First-principles data

Q: What does r2SCAN give for Mn₄ThLi₂Ge₄ (I4/mmm)?
A: The largest atomic moment is 3.62 μB, the magnetisation is 0.00 T, the size of the spin polarisation at Fermi level is 0.0 % and the lead of parallel spins over the best other order is -126 meV per magnetic atom.

Task: estimate the r2SCAN+U result for MnAgRbI₄ (I4̄).
Answer: largest atomic moment 4.53 μB, magnetisation 0.00 T and lead of parallel spins over the best other order -1 meV per magnetic atom

Task: estimate the r2SCAN+U result for NaCoMoCl6 (P312).
Answer: largest atomic moment 2.68 μB, magnetisation 0.00 T and lead of parallel spins over the best other order -5.5 meV per magnetic atom

Task: estimate the r2SCAN result for WLaO₃ (R3̄c).
Answer: largest atomic moment 1.07 μB and magnetisation 0.00 T

Task: estimate the r2SCAN result for Mn₂PrNaO₆ (R32) (remark: 4f moments left out).
Answer: largest atomic moment 2.39 μB, magnetisation 0.00 T and lead of parallel spins over the best other order -63 meV per magnetic atom

Q: What does r2SCAN give for Ca2GdSiBr3 (P4/mmm) (remark: the magnetic order is undecided)?
A: The largest atomic moment is 7.02 μB, the magnetisation is 0.39 T, the size of the spin polarisation at Fermi level is 55 % and the lead of parallel spins over the best other order is 1.7 meV per magnetic atom.

Q: What does PBE give for Ir₂MnHf (Fm3̄m)?
A: The largest atomic moment is 3.87 μB, the magnetisation is 0.89 T, the size of the spin polarisation at Fermi level is 21 % and the lead of parallel spins over the best other order is 23 meV per magnetic atom.

Task: estimate the r2SCAN+U+rVV10 result for CoWCl5 (C2221).
Answer: largest atomic moment 2.62 μB, magnetisation 0.00 T and lead of parallel spins over the best other order -161 meV per magnetic atom